AlIn2As3(100) surface [C2], 6.3 Å thick by BLYP → valence band maximum below the vacuum level 4.75 eV